formula; space group; system; functional; a-axis ρ₀λ figure of merit in the constant-mean-free-path approximation [×10⁻¹⁶ Ω m²]; ρ₀λ product along c (constant mean free path approximation) [×10⁻¹⁶ Ω m²]; resistivity-mean free path product ρλ in the constant-λ approximation (from the orientationally averaged conductivity) [×10⁻¹⁶ Ω m²]
LaIrIn5; P4/mmm; relaxed using the r2SCAN functional; GGA-PBEsol; 15.6; 23.5; 17.6